Computed values

crystal; space group; system; functional; theoretical minimum direct energy gap [eV]; measured
huntite-type Sc3LaB4O12; -; -; HSE06; 6.449; -
tetragonal zinc(II) oxide; P42/mnm; -1% uniaxial strain along [001]; HSE06@PBE; 2.466; unstrained ZnO (P63mc): band gap = 3.34 eV